Simulation summary

r2SCAN ΔSCF gives a strontium atom occupying a zirconium lattice site in m-zirconium(IV) oxide (charge -2, atom: Zr with 7 O at 1.95 to 2.29 Å, 4.0 Å from the defect) (remark: such values missed their lab check, which had only other elements) a Zr 3d binding energy shift with respect to the pristine bulk of -0.53 eV, a Zr 3d initial-state CLS vs. defect-free bulk of -0.55 eV and a screening contribution to the Zr 3d binding-energy shift with respect to the pristine crystal of 0.02 eV.
PBEsol ΔSCF on HSE06 geometries predicts that a Zr atom (bonded to 6 O at 1.95 to 2.22 Å; 1.3 Å into the amorphous Hf0.5Zr0.5O2 from the interface) in a stack of amorphous Hf0.5Zr0.5O2 on amorphous SiO2 (remark: atoms' shifts narrowly missed their lab check; one small model of the interface) has a Zr 3d BE shift (reference: mean peak position inside the amorphous Hf0.5Zr0.5O2 film) of -0.14 eV, an initial-state Zr 3d CLS (vs. a-Hf0.5Zr0.5O2 interior average) of -0.36 eV and a total minus initial-state Zr 3d core-level shift (both relative to the mean line inside the amorphous Hf0.5Zr0.5O2) of 0.22 eV.
r2SCAN ΔSCF predicts that a zirconium vacancy in monoclinic hafnium zirconate (space group Pc) (polar orthorhombic phase, Hf and Zr in alternate (001) planes, charge -2, atom: Zr with 6 O at 2.00 to 2.27 Å, 3.8 Å from the defect) (remark: such values missed their lab check, which had only other elements) has a Zr 3d binding energy shift with respect to the pristine bulk of -0.20 eV, a Zr 3d initial-state CLS vs. defect-free bulk of -0.20 eV and a screening contribution to the Zr 3d binding-energy shift with respect to the pristine crystal of 0.00 eV.
PBEsol ΔSCF on HSE06 geometries gives a Zr atom (bonded to 5 O at 2.05 to 2.42 Å; 2.4 Å from the defect's centre; 2.0 Å into the amorphous ZrO2 from the interface) at an O vacancy (charge +1; spin moment 1 μB; 3.1 Å into the amorphous ZrO2 from the interface) in a stack of amorphous ZrO2 film on amorphous Al2O3 (remark: atoms' shifts narrowly missed their lab check; one small model of the interface; the mean of any spin-split line; includes a wider rearrangement of the stack) an EB(Zr 3d, with defect) − EB(Zr 3d, same atom without defect) of -0.58 eV.